With HSE06 hybrid DFT, we obtain for Cr_In in ZnInGaO₄ (R3m) (ordered structure, neutral charge state, 3 unpaired electrons) a distance from Cr to O (the 3 nearest O) of 2.05 Å, a stretching force constant between Cr and O (the 3 nearest O) of 2.7 eV/Å², a distance from Cr to O (the 4th to 6th nearest O) of 2.05 Å and a stretching force constant between Cr and O (the 4th to 6th nearest O) of 2.4 eV/Å². Calculations on ZrO₂:Sr (Pca2₁, 3.12% cation-site substitution, 1.56% of O sites vacant for charge balance) (epitaxially strained to the (111) plane of the polar phase at -1% biaxial strain, in its own lowest-energy orientation, single Zr₃₁SrO₆₃ SQS) with r²SCAN+rVV10 yield a volume per cation site of 33.76 Å³ and a mean in-plane stress (positive if tensile) of -3.7 GPa. Calculations on the gas-phase reaction Zr(NiPr2)(OMe)3 → ZrH(OMe)3 + iPrN=CMe2 with transition-state theory on PBE0-D3(BJ) (remark: not checked against measurements; the saddle lies below the separated products) yield a log10 of the high-pressure rate constant in s⁻¹ (200 °C) of -5.6, a log10 of the high-pressure rate constant in s⁻¹ (300 °C) of -2.4 and a log10 of the high-pressure rate constant in s⁻¹ (400 °C) of -0.1. With r²SCAN+rVV10, we obtain for a free-standing (100) slab of tetragonal (P42/nmc) HfO₂ with 8 cation layers (Miller indices referred to a 3.6 × 3.6 × 5.2 Å cell, under +1.5% biaxial strain, clean surfaces) (remark: not checked against measurements; the film left that phase as it relaxed, and what it became depends on the search; the k-mesh can miss a band edge) an ionisation energy (mean of both faces) of 6.05 eV, an electron affinity (mean of both faces) of 1.68 eV and a calculated band gap (counting any surface states) of 4.37 eV. Calculations on 5-atom Co cluster on the Ti(0001) surface (without surface reaction) with r²SCAN+rVV10 (remark: this method missed its lab check; a larger cell may hold a lower, longer shape; the slab's magnetism may be an artefact; its magnetic state differs between methods) yield an energy of the heaped or upright form less the flat-lying form of 1.35 eV. Calculations on interstitial F in zinc-blende InAs (F-43m) with r²SCAN+rVV10 yield a Bader charge of the F atom (defect charge -1) of -0.85 e. With PBEsol on rescaled r²SCAN geometries, we obtain for the Rh-C pair (Rh on Cu's site and interstitial C) in Cu (Fm-3m) (108-site supercell) (remark: not checked against measurements; only an order of magnitude, with no vibrational entropy) a log10 of the equilibrium pairing constant (the pairs' concentration over the product of the lone atoms', all per host atom, in dilute solution at 100 °C) of 8.0 and a log10 of the equilibrium pairing constant (the pairs' concentration over the product of the lone atoms', all per host atom, in dilute solution at 400 °C) of 4.8. Calculations on gaseous Ru(N2) (name: (dinitrogen)ruthenium) with B2GP-PLYP-D3(BJ)//ωB97X-D3(BJ) (remark: the singlet is spin-contaminated, so the true gap is probably about twice this) yield an electronic energy of the singlet relative to the triplet of 0.33 eV. With transition-state theory on CCSD(T)//PBE0-D3(BJ), we obtain for the gas-phase reaction NbCl5 + NH3 → NbCl4(NH2) + HCl (remark: not checked against measurements; the barrier from the reactants' complex may be much higher) a log10 of the rate per molecule in s⁻¹ under 100 Pa of the co-reactant (200 °C) of -0.7, a log10 of the rate per molecule in s⁻¹ under 100 Pa of the co-reactant (300 °C) of 0.0 and a log10 of the rate per molecule in s⁻¹ under 100 Pa of the co-reactant (400 °C) of 0.4. Calculations on gaseous MnF2 (name: manganese difluoride) with PBE0-D3(BJ)//ωB97X-D3(BJ) (remark: not checked against measurements) yield a vertical ionization energy of 11.60 eV, an adiabatic ionization energy of 11.07 eV, a vertical electron affinity of 0.96 eV, an adiabatic electron affinity of 0.97 eV and an anion vertical detachment energy of 1.03 eV. Calculations on WF₆ adsorbed on hydroxylated m-ZrO₂(1̄11), 4.5 bridging OH nm⁻² (molecular adsorption, coverage 0.75 nm⁻²) with rev-vdW-DF2//r²SCAN+rVV10 (remark: not checked against measurements; a bond of the surface opens) yield an adsorption energy (negative if bound) of -2.19 eV. Calculations on rutile TiO2 with 2 La for Ti and 1 O vacancy in 8 formula units (lowest arrangement found, stress-free, space group P1, the ideal rutile cell's axes a ≤ b) with r²SCAN+rVV10 (remark: not checked against measurements; the rutile cell is probably only metastable; the rutile cell is partly reconstructed; undoped rutile TiO2 comes out much too soft; includes local shifts around the defects) yield a mean polar displacement of Ti along a of 0.028 Å, a mean polar displacement of Ti along b of 0.021 Å, a mean polar displacement of Ti along c of 0.056 Å and an ionic polarization from formal charges of 8.8 μC/cm². With LAK on r²SCAN geometries, we obtain for an H atom (of a hydroxyl; nearest O at 0.983 and 1.88 Å; its O has In at 2.18 Å (which has 6 O), In at 2.20 Å (5 O), Zn at 2.33 Å (5 O)) at interstitial H (charge +1; as a hydroxyl; nearest metals In at 2.5 Å, In at 2.7 Å, Zn at 2.8 Å, In at 2.9 Å and In at 3.0 Å) in amorphous In-Ga-Zn-O (In:Ga:Zn = 5:1:3) (remark: such values missed their lab check, which had only other elements; a learned potential made the glass) a quadrupole coupling C_Q of ²H of 0.242 MHz and a field-gradient asymmetry η of 0.03. With ωB97M-V//ωB97X-D3(BJ), we obtain for the gas-phase dissociative electron attachment e⁻ + TiCpH → TiH⁻ + Cp (remark: not checked against measurements) a thermochemical threshold energy at 0 K of 3.70 eV. With r²SCAN+rVV10, we obtain for charge-compensated Gd-doped tetragonal HfO₂ (P42/nmc) with Gd on 6.25% of cation sites and vacancies on 1.56% of O sites (epitaxially strained to the (111) plane of the polar phase at 0% biaxial strain, in its own lowest-energy orientation, single Hf₃₀Gd₂O₆₃ SQS) (remark: the tetragonal cell is distorted, and is tetragonal only on average) a mean Born effective charge of Gd of 4.04 e, a mean Born effective charge of Hf of 5.21 e and a mean Born effective charge of O of -2.61 e. Calculations on the gas-phase reaction BH2(OEt) → BH + EtOH with ωB97M(2)//PBE0-D3(BJ) (remark: not checked against measurements) yield a reaction enthalpy at 298 K of 505.7 kJ/mol.